DFT results

We ran vdW-DF on Cu3RuNi2Co [Imm2] and found that its net magnetic moment is 0.4 μB/atom.
We ran DFT-HSE06 on a (001) film of ZrIn2 (about 14 Å thick, with Zn for the outermost In) and found that its calculated band gap is 0.0 eV.
When aluminum replacing tin (Al_Sn) in SnInAg2Te4 [I-42m] (1 out of 4) is calculated with DFT-r2SCAN, the lattice constant a is 6.496 Å, the lattice constant c is 13.05 Å, the mean distance from the doped site to its 4 nearest neighbours is 2.681 Å and the change in volume per atom is -2.062 %.
When Cu2Ag7 [R-3] is calculated with r²SCAN+rVV10, the volume is 16 Å³/atom.
When aluminum replacing silicon (Al_Si) in Ag4Si [Cc] (1 out of 6) is calculated with DFT-HSE06, the substitution energy is 0.0 eV.
We ran DFT-r2SCAN on Al4CuPt(100) surface [C2/m] (thickness t = 6.7 Å) and found that its surface energy is 1.4 J/m2.
When SnGe3S2Se2 [Cm] is calculated with DFT (LDA), the calculated widest gap near the Fermi level is 0.865 eV and the calculated gap between filled and empty levels is 0.865 eV.
We ran DFT-HSE06 on MnAg2SiS4 [I-42m] and found that its volume is 22 Å³/atom.